Ga dangling bond (backed by two As and one O) with added NH2 near the interface of Al2O3 on cation-terminated In0.5Ga0.5As(001), 0.4 Å into the In0.5Ga0.5As from interface 1, the upper cation-terminated (001) face of In0.5Ga0.5As against Al2O3 by DFT-HSE06 (remark: one site in one model; the site was built around H, so may be tight; a lower structure may be missing; not checked against measurements) -> EB vs. free NH2 radical, positive if bound, constant charge 0 3.28 eV, ΔEb (positive if bound) relative to a free NH2 radical for EF = E_VBM(In0.5Ga0.5As) 2.43 eV, binding energy (positive if bound) relative to a free NH2 radical, Fermi level at mid-gap of In0.5Ga0.5As 2.69 eV, ΔEb (positive if bound) relative to a free NH2 radical for EF = E_CBM(In0.5Ga0.5As) 2.95 eV